* Ta2N (P-31m), O(i) center, in equilibrium with H2O and H2 at 1 bar each, compound phases excluded: r²SCAN (remark: not checked against measurements) log₁₀ solubility of O (O/host atomic ratio) at 100 °C -9.7, log₁₀ solubility of O (O/host atomic ratio) at 400 °C -6.5, log₁₀ solubility of O (O/host atomic ratio) at 800 °C -4.8